When monoclinic CdAlS₂Cl (space group P2/m, No. 10) (on the lattice of CdScS2Cl) is calculated with DFT-LDA, the electron effective mass is 0.18 electron masses.

We ran DFT-LDA on monoclinic Sn₅Ge₃O₈ (space group Cm, No. 8) and found that its electron effective mass is 0.36 electron masses.

We ran GFN1-xTB (tight binding) on monoclinic Mo₄SSe₇ (space group Pm, No. 6) (-2% uniaxial strain along [100]) (remark: doubtful: it relaxed to a cell whose proportions differ from the given one's by over 8%) and found that its electron effective mass is 1.07 electron masses.

We ran DFT (PBEsol) on monoclinic Al₂TaNbS₈ (space group C2, No. 5) (+1.5% biaxial strain in the (001) plane) and found that its electron effective mass is 0.72 electron masses.

We ran GLLB-SC on trigonal Mo₄S₇Se (space group P3m1, No. 156) (remark: doubtful) and found that its electron effective mass is 0.66 electron masses.

We ran DFT (PBE) on monoclinic Ga₄AlAs₅ (space group Cm, No. 8) and found that its electron effective mass is 0.03 electron masses.

We ran r2SCAN meta-GGA on rhombohedral LaAlO₃ (space group R3̄c, No. 167) (+1% biaxial strain in the (0001) plane) and found that its electron effective mass is 0.80 electron masses.

We ran LAK on α-Cs₃Sb₂Cl₉ (space group P321, No. 150) (at 6 GPa) and found that its electron effective mass is 0.40 electron masses.